{"formula": "triclinic Be4BiP6SbSn4", "sg": "P1", "xc": "HSE06", "mean distance from Bi to its 2 nearest neighbours [Å]": 2.482}